Calculated properties

r2SCAN+rVV10 gives Sr on the Hf sublattice paired with a missing O atom at the 180° ferroelectric domain wall on (010) in polar orthorhombic (Pca2₁) Hf₀.₅Zr₀.₅O₂ (unchanged tetragonal pattern, no offset of the polar layers, alternating (001) cation layers, defect complex of charge 0 at (0, 0, 0) and (0.25, -0.25, 0.25) in the nonpolar parent's unit cell, 3-coordinated O site, one complex per 53 Å² of domain wall) (remark: not checked against measurements; the defect partly reverses its neighbours; the defect changes its form as the wall passes; a layer can be half reversed, so the wall's places are only nominal; the wall slides freely from some places; a lower form on the path isn't counted) a binding energy to the wall (positive if they attract) of 0.483 eV.

r2SCAN+rVV10 gives Y on the Hf sublattice at the 180° domain boundary on (110) in polar orthorhombic Hf₀.₅Zr₀.₅O₂ (Pca2_1, No. 29) (with the tetragonal pattern reversed and the polar layers in register, cations ordered in planes that alternate along c, charge -1, defect at (0.5, 0.5, 0) of the non-polar parent's cell, one defect per 74 Å² of wall) (remark: not checked against measurements; uncorrected for its images' field, which can attract the wall) a binding energy to the wall (positive if they attract) of 0.107 eV and a size of its energy difference between the two domains of 0.000 eV.

HSE06 on r2SCAN+rVV10 geometries gives a vacancy of O at the 180° domain wall on (11-20) in R3c LiNbO3 (Y wall, defect charge +2, fractional position (0.625, 0.875, 0.25) in the non-polar parent's rhombohedral cell, areal density one defect per 82 Å²) (remark: not checked against measurements; uncorrected for its images' field, which can attract the wall) a binding energy to the wall (positive if they attract) of 0.174 eV and a size of its energy difference between the two domains of 0.032 eV.

HSE06 on r2SCAN+rVV10 geometries gives the Mg_Ga–Hf_Ga complex at a (101̄0)-oriented 180° domain wall in wurtzite-phase GaN (zigzag polarity-inversion boundary IDB*, defect charge 0, crystal coordinates (0.333, 0.667, 0) and (-0.667, -0.333, 0) on the nonpolar parent's axes, one defect per 99 Å² of interface) (remark: not checked against measurements) a binding energy to the wall (positive if they attract) of 0.149 eV and a size of its energy difference between the two domains of 0.000 eV.

r2SCAN+rVV10 gives C in place of O at the 180° domain wall on (010) in polar orthorhombic (Pca21) Hf0.5Zr0.5O2 (with the tetragonal pattern reversed and the polar layers in register, which is locally Pbca, cations ordered in planes that alternate along c, charge -2, defect at (0.25, 0.75, 0.25) of the non-polar parent's cell, 3-fold O site, one defect per 53 Å² of wall) (remark: not checked against measurements; uncorrected for its images' field, which can attract the wall) a binding energy to the wall (positive if they attract) of 0.005 eV and a size of its energy difference between the two domains of 0.001 eV.

LDA on r2SCAN+rVV10 geometries predicts that a vacancy of Al paired with O in place of N at the 180° domain wall on (21-30) in wurtzite AlN (an IDB* with a kink every 2½ cells, whose step moves those kinks, charge -2, defect at (0.333, 0.667, 0) and (0.333, 0.667, -0.5) of the non-polar parent's cell, one defect per 82 Å² of wall) (remark: not checked against measurements; the defect partly reverses its neighbours; uncorrected for its images' field, which can attract the wall) has a binding energy to the wall (positive if they attract) of 0.306 eV and a size of its energy difference between the two domains of 0.848 eV.

r2SCAN+rVV10 predicts that a 180° domain wall on (213̄0) in wurtzite-type GaN containing a N vacancy (kinked IDB*, kink spacing 2½ cells, migrating by kink motion, charge state +3, one defect per 87 Å² of wall) (remark: not checked against measurements; one structure has almost no gap; the spin state differs between the structures; an electronic state is unsure; uncorrected for its images' field, which can attract the wall) has a binding energy to the wall (positive if they attract) of 0.463 eV and a size of its energy difference between the two domains of 0.000 eV.

r2SCAN on r2SCAN+rVV10 geometries predicts that La on the Hf sublattice paired with a missing O atom at the 180° ferroelectric domain wall on (100) in polar orthorhombic (Pca2₁) HfO₂ (wall: tetragonal pattern retained and polar layers in register, charge: +1, defect positions: (0.5, 0, 0.5) and (0.25, -0.25, 0.25) in nonpolar parent cell, site: O (CN 3), wall area per complex: 51 Å²) (remark: not checked against measurements; the defect changes its form as the wall passes; a layer can be half reversed, so the wall's places are only nominal; the wall slides freely from some places; the fixed cell favours places midway through a step; uncorrected for its images' field, which can attract the wall) has a binding energy to the wall (positive if they attract) of 0.320 eV.

PBEsol on r2SCAN+rVV10 geometries gives Li-for-Al substitution at the (112̄0) 180° domain wall of wurtzite-structure AlN (armchair inversion domain boundary, charge state -2, one defect per 107 Å² of wall area) (remark: not checked against measurements; uncorrected for its images' field, which can attract the wall) a binding energy to the wall (positive if they attract) of 0.127 eV and a size of its energy difference between the two domains of 0.000 eV.

PBEsol on r2SCAN+rVV10 geometries predicts that Y on the Hf sublattice paired with a missing O atom at the 180° ferroelectric domain wall on (110) in polar orthorhombic (Pca2₁) HfO₂ (with the tetragonal pattern reversed and the polar layers in register, charge +1, defect at (0, 0, 0) and (0.25, -0.25, 0.25) of the non-polar parent's cell, 3-fold O site, one defect per 73 Å² of wall) (remark: not checked against measurements; uncorrected for its images' field, which can attract the wall) has a binding energy to the wall (positive if they attract) of 1.001 eV and a size of its energy difference between the two domains of 0.001 eV.

HSE06 on r2SCAN+rVV10 geometries predicts that a missing Pb atom at the 180° domain boundary on (110) in tetragonal PbTiO₃ (coherently strained on SrTiO₃, defect in the -2 charge state at (0, 0, 0) of the non-polar reference cell, areal defect density on the wall 1/91 Å⁻²) (remark: not checked against measurements; uncorrected for its images' field, which can attract the wall) has a binding energy to the wall (positive if they attract) of 0.117 eV and a size of its energy difference between the two domains of 0.001 eV.

PBEsol on r2SCAN+rVV10 geometries predicts that Ti-for-Zn substitution at the (213̄0) 180° domain wall of wurtzite-structure ZnO (kinked IDB*, kink spacing 2½ cells, migrating by kink motion, charge state +2, one defect per 89 Å² of wall) (remark: not checked against measurements; uncorrected for its images' field, which can attract the wall) has a binding energy to the wall (positive if they attract) of 0.148 eV and a size of its energy difference between the two domains of 0.001 eV.

HSE06 on r2SCAN+rVV10 geometries predicts that Gd in place of Al at the 180° domain wall on (11-20) in wurtzite AlN (the armchair inversion boundary, charge 0, one defect per 107 Å² of wall) (remark: not checked against measurements) has a binding energy to the wall (positive if they attract) of 0.035 eV and a size of its energy difference between the two domains of 0.000 eV.

r2SCAN+rVV10 gives Mg_Zn–V_O complex at the 180° (213̄0) domain wall in wurtzite ZnO (IDB* with kinks 2.5 u.c. apart, migration step = shift of the existing kinks, q = 0, r1 = (0.333, 0.667, 0), r2 = (0.333, 0.667, -0.5) (fractional, nonpolar parent cell), A_wall = 89 Å² per defect) (remark: not checked against measurements) a binding energy to the wall (positive if they attract) of 0.097 eV and a size of its energy difference between the two domains of 0.477 eV.

LDA on r2SCAN+rVV10 geometries gives wurtzite AlN with B on an Al site and O on an N site, paired, at the 180° domain wall on (101̄0) (zigzag polarity-inversion boundary IDB*, defect charge +1, crystal coordinates (0.333, 0.667, 0) and (0.333, 0.667, -0.5) on the nonpolar parent's axes, one defect per 93 Å² of interface) (remark: not checked against measurements; uncorrected for its images' field, which can attract the wall) a binding energy to the wall (positive if they attract) of -0.002 eV and a size of its energy difference between the two domains of 0.415 eV.

r2SCAN on r2SCAN+rVV10 geometries gives Sc on the Hf sublattice at the 180° domain boundary on (010) in polar orthorhombic Hf₀.₅Zr₀.₅O₂ (Pca2_1, No. 29) (X2^- mode changes sign across the DW, polar layers unshifted (locally Pbca), [001] layered cation ordering, q = -1, site (0, 0, 0) in the nonpolar reference cell, 1 defect/53 Å² of DW) (remark: not checked against measurements; uncorrected for its images' field, which can attract the wall) a binding energy to the wall (positive if they attract) of 0.020 eV and a size of its energy difference between the two domains of 0.000 eV.